Calculations on a complex of a Cl-on-O substitution and a Ca-on-Zr substitution in monoclinic zirconium dioxide (P2₁/c, monoclinic) (lowest-energy configuration for each charge state) with HSE06 (remark: the supercell may bias an open shell's anisotropy; unreliable, as a carrier is only weakly bound; not checked against measurements) yield a slope of the formation energy with tensile biaxial strain in the (001) plane (charge -2, Fermi level at the valence band top) of -467 meV/% and a slope of the formation energy with tensile strain under uniaxial stress along [100] (charge -2, Fermi level at the valence band top) of -136 meV/%.